DFT results

Crystal, Symmetry, System, Functional, Remark, Result
NiCu2, C2/m, on the lattice of PtCu2, SevenNet-0 (machine-learned potential), without LO-TO splitting, highest phonon wavenumber at q = 0 (without LO–TO splitting) 179 cm^-1
CdCo₃Ge₂, P6/mmm, -, MACE-MPA-0 (machine-learned potential), -, V/N 14.9 A^3/atom